First-principles data

Calculations on hexagonal CoRuTa (No. 194) with DFT (LDA) yield an energy of formation of -0.3 eV per atom.
Calculations on rhombohedral N$_{3}$TaW$_{2}$ (No. 155) with DFT-HSE06 (remark: doubtful: it includes the strain energy of another functional's geometry) yield an energy of formation of -0.4 eV per atom.
Calculations on cubic Cr$_{2}$Ir (No. 227) with RPA@r2SCAN (remark: doubtful: it includes the strain energy of another functional's geometry) yield an energy of formation of -0.1 eV per atom.
With DFT-r2SCAN, we obtain for tetragonal GeHgNa$_{2}$Se$_{4}$ (No. 121) an energy of formation of -0.7 eV per atom.
Calculations on trigonal CdMgS$_{3}$Sn (No. 156) with r2SCAN+D3(BJ) yield an energy of formation of -1.0 eV per atom.
Calculations on cubic Co$_{2}$Si (No. 225) with SCAN yield an energy of formation of -0.1 eV per atom. Measurements on Co2Si (Pnma) find a formation enthalpy of -117.2 kJ/mol (298 K).
With r2SCAN+D3(BJ)-ATM, we obtain for orthorhombic Si$_{3}$Ti$_{2}$V (No. 38) an energy of formation of -0.5 eV per atom.
Calculations on Ta4CP (C2/m) with SevenNet-0 (machine-learned potential) (remark: doubtful: it relaxed to a cell whose proportions differ from the given one's by over 8%) yield an energy of formation of -0.5 eV per atom.